Calculations on amorphous TaTeOx (Ta:Te = 51:49) with r2SCAN+rVV10 (remark: a learned potential made the glass) yield a harmonic lattice specific heat CV at 100 K of 0.149 kJ/(kg K), a harmonic lattice specific heat CV at 150 K of 0.212 kJ/(kg K), a harmonic lattice specific heat CV at 200 K of 0.260 kJ/(kg K), a harmonic lattice specific heat CV at 250 K of 0.296 kJ/(kg K), a harmonic lattice specific heat CV at 300 K of 0.322 kJ/(kg K) and a harmonic lattice specific heat CV at 400 K of 0.358 kJ/(kg K).